1. VPt5Ag2 [I4/mmm]: HSEsol computed energy band gap 0.0 eV
2. C6H8Cl2N2Pd [P2/c], +2% biaxial strain in the (010) plane, other dimensions held: rVV10 computed energy band gap 1.2 eV